DFT results

compound; symmetry; case; theory; remark; result
thoreaulite (Ta2SnO6); -; -; hybrid DFT (HSE06); -; "minimum first-shell distance around Ta 1.865 angstrom; longest Ta bond length in the first coordination shell 2.144 angstrom"
MgZrN2 (magnesium zirconium nitride); #141; -; DFT-PBEsol; -; ΘD (elastic) 755.1 K
LaCdIn2Al4; P4/mmm; +3% uniaxial strain along [110]; MS2; -; "DOS near EF (about ±0.2 eV) 0.364 states/eV per atom; energy relative to the unstrained structure 2.448 meV per atom; applied uniaxial stress (σ > 0 for tension) 1.065 GPa"
Ga2SeS; #160; R3m order with 50% unlike pairs; r²SCAN+D3(BJ); -; energy difference ΔE with respect to the P2/m ordered configuration 2.288 meV per atom
intermetallic Nb3Mo13; #38; at 20 GPa; HISS; -; atomic volume 15 Å³ per atom
Lu2Mo2C3 (lutetium molybdenum carbide); #12; -; DFT (LDA); -; DOS near EF (about ±0.2 eV) 0.320 states/eV per atom
ScSiO; #166; -; vdW-DF2; doubtful: the gap is so narrow that the bands may be inverted; hole eff. mass (directional harmonic avg.) 0.979 m₀
RbNaIrF6 (rubidium sodium iridium fluoride); #149; -; vdW-DF2; -; theoretical energy gap 0.0 eV